Calculated properties

We ran rev-vdW-DF2 on SiH3SiH2SiH2 on Ru/Si-terminated RuSi(110) (CsCl type) with 12.3 F/nm² precoverage (0.97 nm² cell) (remark: the surface itself rearranges; the layer rearranges into a lower form than its reference; an adsorbate has partly split; an adsorbed state may be short-lived; the layer has a lower arrangement that the search missed; may include a further rebuilding of the surface) and found that its shortest bond from adsorbate Si to surface Ru is 2.37 Å, its shortest bond from adsorbate Si to surface Si is 2.70 Å, its shortest bond from adsorbate H to surface Ru is 1.66 Å, its shortest bond from adsorbate H to surface Si is 1.85 Å, its longest Si-H bond length within the adsorbate is 1.88 Å and its longest Si-Si bond length within the adsorbate is 2.90 Å.
We ran RPBE on r²SCAN geometries on a Ru_Al center in ScAl (Pm-3m) (rich limits set by the pure elements or spontaneous vacancies, ignoring other compounds) (remark: not checked against measurements) and found that its solution energy (Sc-rich, Ru from bulk Ru) is -1.52 eV and its solution energy (Al-rich, Ru from bulk Ru) is -0.66 eV.
When a Hf atom (bonded to 1 H at 1.97 Å and 6 O at 2.10 to 2.20 Å; bonded to the added H; 5.3 Å into the monoclinic HfO2(010) from the electrode's outer plane) at interstitial H (4.2 Å into the monoclinic HfO2(010) from the electrode's outer plane) in a stack of m-HfO2(010) with TiN(001) top and bottom electrodes is calculated with r2SCAN (remark: one small model of the interface; the stack has a lower, rebuilt form; includes a wider rearrangement of the stack; atoms move off their sites), the Bader charge of Hf (ground state) is 2.66 e.
We ran PBEsol on HSE06 geometries on Ti on Hf's site next to interstitial H in HfO2 (Pca21) (charge -3, spin 1, about C1 symmetry, nucleus: H with 2 Hf at 1.96 to 1.97 Å and 2 O at 2.15 to 2.17 Å, part of the defect, 2.62 Å from the atom with the most spin) (remark: the electron may be partly the host's own) and found that its isotropic ¹H hyperfine coupling a is -1.82 MHz, its axial ¹H hyperfine coupling b (A∥ = a + 2b) is 3.95 MHz and its net spin on the atom (in its Voronoi cell) is 0.026 electrons.
When one Ta atom on free-standing pristine monolayer h-BN, at 4% biaxial tension (where it lands, in a periodic sheet of 72 atoms) is calculated with r²SCAN+rVV10, the highest filled level relative to the vacuum (on the atom's side) is -4.08 eV and the lowest empty level relative to the vacuum (on the atom's side) is -2.65 eV.
When an O atom (bonded to 3 Ga; 3.09 Å from the defect) at an O vacancy with one H 2.1 Å away (charge -1; as H on metal; the missing O was bonded to 2 In, 1 Ga and 1 Zn; the metals nearest to the vacant site are In at 1.3 Å, In at 2.1 Å, Ga at 2.3 Å, Zn at 2.7 Å and Ga at 3.4 Å) in a-InGaZnO4 model prepared by cooling at 3 K/ps is calculated with HSE06 on r²SCAN geometries (remark: such values missed their lab check; a learned potential made the glass; metals trap two of the electrons, and in HSE06 such forms are almost never as stable as charge +1), the quadrupole coupling C_Q of ¹⁷O is 3.74 MHz.
We ran r2SCAN on an In atom (bonded to 6 O; 2.64 Å from the defect) at interstitial H (charge +1; as a hydroxyl; nearest metals Zn at 2.4 Å, Zn at 2.4 Å, In at 2.5 Å, In at 2.6 Å and Ga at 2.7 Å) in amorphous oxide with a metal composition of In:Ga:Zn = 2:1:2 (remark: not checked against measurements; a learned potential made the glass; without the cell's charged background, about 0.2 eV higher per unit of positive charge; with the core hole its sign may differ) and found that its initial-state In 1s binding-energy shift (relative to its element's mean in the defect-free film) is -0.19 eV and its initial-state In 1s binding-energy shift (relative to the same atom without the defect) is 0.38 eV.
When cleavage of hydrogen from surface-bound CH3CH(CH3)NH2, with CH3CH(CH2)NH2 and H both staying adsorbed, on NiAl(100) terminated by aluminum is calculated with rev-vdW-DF2 (remark: this method missed its lab check), the activation barrier from the adsorbed reactant is 1.00 eV and the energy of the transition state relative to the gas-phase reactant is -0.51 eV.
When a 5-atom Sn cluster on monolayer MoTe2 (lowest form found, unreacted with the surface) is calculated with PBEsol (remark: the same calculation in r2SCAN+rVV10 missed its lab check; the program warned about an electronic state), the binding energy per atom against free atoms (positive if bound) is 2.84 eV.
When a V_N-Mg_Al pair in 2H-aluminum nitride (charge -1, spin 1/2, about Cs symmetry, nucleus: Mg with 3 N at 2.03 to 2.07 Å, part of the defect, 3.0 Å from the atom with the most spin) is calculated with HSE06 (remark: the isotropic part lacks core polarization), the principal ²⁵Mg hyperfine value (smallest in size) is -0.99 MHz, the principal ²⁵Mg hyperfine value (middle in size) is 1.16 MHz and the principal ²⁵Mg hyperfine value (largest in size) is 1.39 MHz.
We ran HISS on As on N's site next to B on Ga's site in wurtzite GaN (P63mc) (net spin 1 μB at charge +1 and 0 μB at charge 0) (remark: such values missed their lab check) and found that its relaxation energy (charge +1, from the geometry of charge 0) is 0.70 eV, its Huang Rhys factor (charge +1, from the geometry of charge 0) is 14, its effective phonon energy (charge +1, along the +1/0 configuration coordinate) is 45 meV, its relaxation energy (charge 0, from the geometry of charge +1) is 0.90 eV, its Huang Rhys factor (charge 0, from the geometry of charge +1) is 14 and its effective phonon energy (charge 0, along the +1/0 configuration coordinate) is 59 meV.
We ran r2SCAN on an O atom (bonded to 2 Ga and 1 Zn; 2.83 Å from the defect) at an O vacancy holding two H (charge 0; as two H on metals; the missing O was bonded to 1 Ga and 3 Zn; nearest metals Zn at 2.0 Å, Ga at 2.2 Å, Zn at 2.3 Å, Zn at 2.3 Å and Ga at 3.3 Å) in amorphous Ga-Zn-O with Ga:Zn = 1:2 (remark: such values missed their lab check; a learned potential made the glass) and found that its quadrupole coupling C_Q of ¹⁷O is 5.30 MHz and its field-gradient asymmetry η is 0.69.
When the gas-phase dissociation WOCl4(thf) → WOCl4 + THF (thf: tetrahydrofuran) is calculated with B2GP-PLYP-D3(BJ)//ωB97X-D3(BJ) (remark: not checked against measurements), the bond dissociation energy at 0 K is 1.02 eV.
We ran RPBE on rescaled r²SCAN geometries on a S_i center in titanium trialuminide (TiAl3) (I4/mmm) (most stable site, S next to 2 Ti and 4 Al, S taken from S2 gas) (remark: not checked against measurements) and found that its solution energy (without zero-point energy) is 1.52 eV and its solution energy (with zero-point energy from r2SCAN) is 1.57 eV.
When Fe migration by the vacancy mechanism in AuAl2 (Fm-3m) (on Al's site, paired with a vacancy of Al) is calculated with optB86b-vdW on r²SCAN geometries (remark: the same calculation in r2SCAN missed its lab check; a lower path may be missing), the activation energy of diffusion at a fixed vacancy concentration is 0.78 eV.
We ran r²SCAN+rVV10 on Cl-covered Si(111) at 2.6 Cl atoms/nm², starting from the clean (2×2) reconstruction with adatoms and rest atoms (1.53 nm² cell) (remark: a rebuilt layer, which a real surface needn't reach; this method missed its lab check on level shifts) and found that its shift of the vacuum level from the unmodified surface (against the potential deep in the slab) is 0.31 eV.
We ran r²SCAN+rVV10 on a surface O atom (bonded to Si, and to Zn of the adsorbate; 0.4 Å below the adsorbate-free surface's top heavy atom; one of 2 alike) beside the adsorbed product of the step O-H* + O-Zn(OH)* → (O)2Zn* + H2O (earlier: ZnMe2 binds at O-H and loses Me as CH4, then H2O replaces the grafted group's Me with OH, releasing CH4) on a-SiO2 functionalized with OH at 4.1 groups/nm² (coverage 0.69 per nm²) (remark: one small patch, and a learned potential made the glass; the surface is metastable, as it has a lower form; the product may have lower forms) and found that its bond length O-Si is 1.60 Å and its bond length O-Zn (to the adsorbate) is 1.82 Å.
We ran RPBE//rev-vdW-DF2 on the reaction CH3C(CH3)OH* → CH3C(CH2)OH* + H* on Pt(111) (remark: not checked against measurements) and found that its reaction energy (each species adsorbed separately) is -0.07 eV.
We ran r2SCAN on the recoil ejection of Cl from the surface of initially bare W(110), then modified (added Cl: 14.2 per nm²) (kick along the outward normal to the Cl atom, which has 1 Cl-W bond to the surface and is outermost, 0.85 nm² cell at 0 K) (remark: this method missed its lab check on differences between elements' cohesive energies) and found that its frozen-atom removal energy (to take neutral Cl far away with every atom frozen) is 4.00 eV.
When the fourth transition state in the aqueous cleavage of the Si-H bond of SiH(NH2)2-H (a cluster model of hydrogen-rich nitride or polysilazane) by F⁻ (3 further explicit waters, etchant at 1 mol/L, associative path; at this point: Si-N breaks and H transfer) is calculated with ωB97M-V/SMD//B3LYP-D4, the intrinsic atomic orbital charge on the central Si is 1.59 e and the intrinsic atomic orbital charge on the leaving H is -0.48 e.
We ran r2SCAN on B on Ce's site in ceria (CeO2) (Fm-3m) and found that its distance from the B atom to its nearest neighbour, O (charge +1) is 1.36 Å and its displacement of the B atom from the lattice site (charge +1) is 1.25 Å.
We ran DD-PBE0 on r²SCAN geometries on a single interstitial Al atom in a-GeSe (mean over cells' lowest sites) (remark: not checked against measurements; a learned potential made the glass) and found that its transition level above valence band (+3/+1) is 0.25 eV.
When Ir(cyclo[CCH2CH2CHCHCH2CH2CH])(C5H5)/Ir(100) is calculated with r²SCAN+rVV10//rev-vdW-DF2 (remark: the same calculation in rev-vdW-DF2 missed its lab check; an adsorbate's ring lies on the surface, and has nearly left its metal), the formation energy (against Ir(s), CH4(g) and H2(g)) is 10.94 eV.
We ran r2SCAN on Ta_Si at the (114)[1-10] symmetric tilt grain boundary in C11b WSi2 (one solute atom per 0.82 nm²) (remark: not checked against measurements; the fracture surfaces are metastable) and found that its Rice-Wang change in the work of separation per solute atom (negative if embrittling) (solute at its most stable site on either fracture surface) is -0.36 eV, its change in the work of separation per area (solute at its most stable site on either fracture surface) is -0.07 J/m² and its free-surface segregation energy from a substitutional site in bulk WSi2 (negative if bound) (solute at its most stable site on either fracture surface) is -2.47 eV.